DFT results

formula & system & functional & remark & change in electron barrier height, ΔΦ$_{B}$,n (positive = higher EWF) [eV] \\
\hline
interstitial O in a stack of monoclinic HfO2(001) between TiN(111) electrodes & 3.5 Å inside the electrode from interface 1, 6.3×10¹³ per cm² & DFT (r2SCAN) & one site in one model; the defect moves or rebonds away from this site; only metastable here; only its sign was checked against measurements & 0.01 \\